First-principles data

We ran scalar-relativistic r2SCAN on the H–Fe pair (neutral atoms, isolated) (lowest state found, E_int/V_nn, with V_nn the nuclear repulsion energy) (remark: not checked against measurements) and found that its screening function of the repulsive pair potential at 0.25 Å is 0.263, its screening function of the repulsive pair potential at 0.3 Å is 0.208, its screening function of the repulsive pair potential at 0.35 Å is 0.163, its screening function of the repulsive pair potential at 0.4 Å is 0.129, its screening function of the repulsive pair potential at 0.45 Å is 0.103 and its screening function of the repulsive pair potential at 0.5 Å is 0.0823.